Compound	System	Theory	Remark	Result
amorphous In-Zn oxide (In:Zn = 1:2)	O atom (bonded to 2 In and 2 Zn; 2.78 Å from the defect) at an O vacancy with two H 4.3 Å away (charge 0; as two H on metals; the missing O was bonded to 4 In; the metals nearest to the vacant site are In at 2.2 Å, In at 2.7 Å, In at 2.7 Å, In at 2.9 Å and Zn at 3.0 Å)	LAK on r2SCAN geometries	such values missed their lab check; a learned potential made the glass; includes a lasting rearrangement of the glass	¹⁷O quadrupole coupling constant (C_Q) 1.60 MHz
the gas-phase protolysis SiH2INH2 + NH3 → SiH2(NH2)2 + HI	-	PW6B95-D3(BJ)//ωB97X-D3(BJ)	-	ΔH of reaction at 298 K 29.1 kJ mol⁻¹
gaseous TeO2Br2	name: dibromodioxotellurium	binary-encounter-Bethe (BEB) theory on Hartree-Fock orbitals with an ωB97M-V threshold	not checked against measurements	Maxwellian-averaged ionization rate coefficient at an electron temperature of 2 eV 1.4e-16 m³/s
aminated monoclinic HfO2(001), with 3.8 bridging NH2 and 3.8 bridging OH per nm²	surface Hf atom (bonded to 6 O; 1.7 Å below the adsorbate-free surface's top heavy atom) beside adsorbed atomic O, coverage 0.95 per nm²	PBEsol ΔSCF on r2SCAN+rVV10 geometries	its lab check passed, but had no case like this; the surface is metastable, as it has a lower form; its calibration, in a metal, may not carry over; at best metastable, as a reacted form is lower; a bond of the surface opens; less sure for a transition metal in a compound	EB(Hf 4f7/2) (adsorbate-free surface E_vac = 0, calibrated to one experimental line) 20.50 eV
Si	gold-gallium pair (AuSi–GaSi), charge -1, spin 1/2, about Cs symmetry, nucleus: Si with 3 Si at 2.32 to 2.36 Å and 1 Au at 2.36 Å, 4.1 Å from the atom with the most spin	PBEsol on HSE06 geometries	rough, as it's sensitive to the k-mesh; the isotropic part lacks core polarization	²⁹Si isotropic hyperfine coupling constant 12.8 MHz; ²⁹Si anisotropic hyperfine parameter b (with A∥ = a + 2b) 0.78 MHz
bare (0001)-oriented cobalt surface	C atom (bonded to 3 H and C) of intact adsorbed butanal, adsorbate coverage of 1.19 per nm²	r2SCAN ΔSCF on r2SCAN+rVV10 geometries	not checked against measurements; the hole is probably overscreened in this small cell; a charge-transfer final state, so the main line may lie higher	core-level C 1s binding-energy shift (relative to C bonded to 3 H and C in gaseous butanal, after adding the adsorbate-free surface's work function) -0.34 eV; final-state (screening) part of the C 1s shift (relative to C bonded to 3 H and C in gaseous butanal, after adding the adsorbate-free surface's work function) -1.08 eV
a-Ga-Zn-O (cation ratio Ga:Zn = 2:1)	O atom (bonded to 2 Ga and 2 Zn at 1.88 to 2.11 Å), quenched, defect-free, sample ID 6	DFT (r2SCAN)	such values missed their lab check; a learned potential made the glass	¹⁷O quadrupole coupling constant (C_Q) 2.11 MHz; EFG asymmetry parameter η 0.52
orthorhombic (Pca2_1) ZrO2(001) ferroelectric capacitor with W(110) electrodes at zero bias	single-domain, abrupt, 8 cation planes, bcc W strained to the film, polarization zero at cubic fluorite, top interface: 1/2 O out and 1/2 N in per outermost cation, polarization pointing at the top interface	LDA on r2SCAN+rVV10 geometries	not checked against measurements	top-interface CBO shift from the stoichiometric-interface value -0.52 eV
bare (100)-oriented copper surface	ordered monolayer of the phosphonic acid C11H23O3P (R-PO(OH)2 → RPO3H* + ½ H2, R = undec-10-enyl)	rev-vdW-DF2	not checked against measurements; a small difference, which magnifies errors	differential reaction energy per molecule from 3.94 to 4.51 molecules/nm² (negative = favorable) -3.1 eV
reaction Ti(CH2)* → Ti* + CH2* on Si/Ti-terminated C54-TiSi2(131) (axes a < b < c)	-	harmonic transition-state theory on optB88-vdW//rev-vdW-DF2	the same calculation in rev-vdW-DF2 missed its lab check on barriers	log10 of the forward rate constant in s⁻¹ at 200 °C 9.2; log10 of the forward rate constant in s⁻¹ at 300 °C 9.9; log10 of the forward rate constant in s⁻¹ at 400 °C 10.4; log10 of the reverse rate constant in s⁻¹ at 300 °C, per site at unit coverages 9.0
Si0.5Ge0.5(100)-(2×1) slab whose dimer atoms each carry one Cl	Xe atom (no bond to the surface) of reacted XeF2 (split into Xe (with no bond to the surface), F (on Ge and Si) and F (on Si)), adsorbate coverage of 0.82 per nm²	r2SCAN ΔSCF on r2SCAN+rVV10 geometries	its lab check passed, but had no case like this; one random arrangement of the alloy; other products may be lower	EB(Xe 3d5/2) (adsorbate-free surface E_vac = 0, calibrated to one experimental line) 675.38 eV
BAs:Si (F-43m, [Si] = 1.1×10²¹ cm⁻³, 3.12% of the B sublattice)	periodically doped with neutral impurities, r2SCAN cell parameters from before doping, excluding SOC	LAK on r2SCAN geometries	not checked against measurements	Ω_cell × rms electron–dopant matrix element Mkk′ for k and k′ 0.66 Å⁻¹ apart at 0.01 eV from the band edge 17 eV Å³
interstitial H near the interface of SiO2 on relaxed Si0.75Ge0.25(001)	0.2 Å into the Si0.75Ge0.25 from interface 1, 2 Si neighbours at charge +1, 1 Si at charge -1	TASK	one site in one model; a metastable level in HSE06; its depth differs with its charge; the same calculation in HSE06 missed its lab check	ε(0/-1) − E_VBM, Si0.75Ge0.25 0.39 eV
corundum (Al2O3)	gallium-gallium pair (GaAl–GaAl), charge -1, spin 1/2, about C1 symmetry, nucleus: O with 3 Al at 1.81 to 1.92 Å and 1 Ga at 2.00 Å, 2.0 Å from the atom with the most spin	hybrid DFT (HSE06)	this charge is never the stable one	spin-up minus spin-down p occupation in the atom's PAW sphere 0.073 electrons
clean (11-20)-oriented AlN surface	reaction GaCl3(g) → GaCl2* + Cl* (dissociative adsorption; GaCl2 goes to the Al atom and Cl to the N atom) at two bonded surface atoms (bare Al and bare N), 1.07 nm² supercell	rev-vdW-DF2//r2SCAN+rVV10	not checked against measurements; other bonds change too	reaction energy ΔEr with respect to the isolated reactants -1.17 eV
hydroxylated wurtzite ZnO(0001), with 5.6 bridging OH per nm²	band of the O-H stretch of weakly hydrogen-bonded OH bonded to three Zn (one mode per cell) at the reacting site after the step O-H* + SiMe3(NMe2) → O-SiMe3* + HNMe2, 1.1 nm² cell	r2SCAN+rVV10	such values missed their lab check in r2SCAN+rVV10; the slab has an unscreened polarization field; the product may have lower forms; rough for a hydrogen-bonded group	Morse estimate of the anharmonic vibrational wave number 3619 cm-1